According to r²SCAN, RbGe3As3 (Pnma) has a volume of 28 Å³ per atom.